When MgHg2Cd2Te5 (I-4m2) is calculated with r²SCAN+rVV10, the nearest-neighbour bond length d(Mg–Te) is 2.79 angstrom, the nearest-neighbour bond length d(Cd–Te) is 2.82 angstrom and the nearest-neighbour bond length d(Hg–Te) is 2.82 angstrom. When electrons in ScIn(BO3)2 (R-3) is calculated with r²SCAN + spin-orbit coupling, the Seebeck coefficient at 900 K and a carrier concentration of 1e+18 cm⁻³ is -771 μV K⁻¹, the Seebeck coefficient at 900 K and a carrier concentration of 1e+19 cm⁻³ is -573 μV K⁻¹, the Seebeck coefficient at 900 K and a carrier concentration of 1e+20 cm⁻³ is -380 μV K⁻¹ and the Seebeck coefficient at 900 K and a carrier concentration of 1e+21 cm⁻³ is -209 μV K⁻¹. When Ba2NiZrS5 (Cmc21) (for T = 600 K) is calculated with r²SCAN+rVV10, the 50% thermal conductivity accumulation frequency is 41 cm⁻¹ and the 90% thermal conductivity accumulation frequency is 106 cm⁻¹. We ran HSE06 + spin-orbit coupling on Hg3BeS4 (I-42m) and found that its intrinsic carrier concentration ni at T = 900 K is 7.5e+15 per cm³. When Mg6Bi2AsN (Fm-3m) is calculated with HSE06, the electronic contribution to the dielectric constant is 15.8, the refraction index is 3.97, the birefringence is 0.000, the normal-incidence reflectance below the band gap is 0.357 and the electronic dipole polarizability is 40.8 Å³ per formula unit. We ran r²SCAN + spin-orbit coupling on n-type carriers in B4C (Cm) and found that its maximum PF/τ at 300 K is 22 ×10¹⁰ W/(m K² s), its maximum PF/τ at 600 K is 62 ×10¹⁰ W/(m K² s) and its maximum PF/τ at 900 K is 99 ×10¹⁰ W/(m K² s). When Cs2CoS2 (Ibam) is calculated with r²SCAN+rVV10, the nearest-neighbour bond length d(Co–S) is 2.33 angstrom and the nearest-neighbour bond length d(Cs–S) is 3.45 angstrom. We ran r²SCAN+U on LiNiAsO4 (Pnma) and found that its root-mean-square displacement of arsenic atoms along a at 298 K is 0.064 angstrom, its u_rms(As) along b at 298 K is 0.067 angstrom, its As c-axis RMS displacement at 298 K is 0.059 angstrom, its root-mean-square displacement of oxygen atoms along a at 298 K is 0.085 angstrom, its u_rms(O) along b at 298 K is 0.087 angstrom and its O c-axis RMS displacement at 298 K is 0.076 angstrom.